BaSr2Te2S (C2/c) | GAM | formation energy: -1.5 eV/atom
RuPt5 intermetallic (P4/mmm), (110) surface plane, film 5.8 angstroms in thickness | PBEsol | work function: 5.6 eV
tin telluride SnTe5 (P2/m), (100) surface plane, film 16.4 angstroms in thickness | PBEsol | density of states within about 0.2 eV of the Fermi level: 0.680 states/eV per atom
L21 FeCo2Ge, Sn replacing Ge (SnGe), 1 of 8 replaced | PBEsol+DMFT | largest lasting moment of a d shell in the paramagnet: 2.577 μB | largest instantaneous moment of a d shell: 2.763 μB
magnesium cadmium telluride MgCd5Te6 (P2), Bi replacing Cd (BiCd) (site 3 of 3), 1 of 10 replaced | mBEEF | calculated widest gap near the Fermi level: 1.038 eV | calculated gap between filled and empty levels: 0.000 eV
CrPd6Sn intermetallic (P4/mmm), neutral vacant Pd site (VPd) (next to 8 Pd and 4 Sn), 32-atom supercell | r2SCAN | mean outward shift of the defect site's first shell of neighbours: -0.045 Å | largest shift of a host atom: 0.053 Å
HfTiIrAl8 intermetallic (I4/mmm) | PBEsol+D3(BJ)-ATM | volume: 16 Å³/atom
TaV2Ga intermetallic (P4/mmm) | r2SCAN | lattice constant a: 3.204 Å | lattice constant c: 5.747 Å
TaPt (Cmcm), (110) surface, 8.1 Å film | r2SCAN | density of states within about 0.2 eV of the Fermi level: 0.540 states/eV per atom
HfCl2Br2 (P2/c) | r²SCAN+D3(BJ) (remark: doubtful: two programs disagree under rev-vdW-DF2) | lattice constant a: 6.299 Å | lattice constant b: 7.920 Å
sphalerite-type CdSe, Be replacing Cd (BeCd), 1 of 16 replaced | ωB97X | calculated widest gap near the Fermi level: 5.592 eV | calculated gap between filled and empty levels: 5.592 eV; vs measured: undoped CdSe (sphalerite, F-43m): band gap 1.7 eV (300 K, direct)
MgSc2Ru4Al intermetallic (P4/mmm), neutral vacant Mg site (VMg), 32-atom supercell | r²SCAN-L | density of states within about 0.4 eV of the Fermi level: 1.049 states/eV per atom